{"compound": "Ta(NH2)Br* → TaBr* + NH2* on the N-terminated ε-TaN(10-11) surface", "method": "rev-vdW-DF2", "dTS(Ta-N), breaking bond [Å]": 3.13, "imaginary frequency of the transition state (magnitude, rigid slab) [cm-1]": 113, "net QTAIM charge on the adsorbate in the transition state [e]": 0.22, "zero-point energy contribution to the forward activation barrier [eV]": -0.03}